CaIrZn (Imma); LDA; near-Fermi-level density of states (DOS, window half-width ≈ 0.2 eV) 0.664 states/eV per atom
Y₂SbTe (P4/mmm, No. 123); PBEsol; near-Fermi-level density of states (DOS, window half-width ≈ 0.2 eV) 0.374 states/eV per atom; mean Fermi velocity ⟨v_F⟩ 7.220 10⁵ m/s; G_H 37.71 GPa; VRH-averaged elastic modulus E 95.48 GPa; elastic stiffness c11 115.0 GPa; elastic stiffness c12 73.74 GPa
Cd₆PtPdSr₂ (Amm2, No. 38); r²SCAN+SOC (remark: doubtful); near-Fermi-level density of states (DOS, window half-width ≈ 0.2 eV) 0.467 states/eV per atom
Y2Zn6Sn (P-3m1); HSE06; near-Fermi-level density of states (DOS, window half-width ≈ 0.2 eV) 0.520 states/eV per atom